[BEEF-vdW] HT-GePtTi(001) slab, film 15.0 angstroms in thickness: work function = 4.53 eV